Crystal & Symmetry & Functional & Result \\
\hline
C1 N1 Nb1 Ta1 & No. 51 & PET-OMat-S (machine-learned potential) & K$_0$ 312 GPa \\
C2 Sb1 Ti4 Zn1 & No. 187 & HSE06 hybrid DFT & density of states N(E) averaged over approximately E$_F$ ± 0.2 eV 0.393 states/eV per atom \\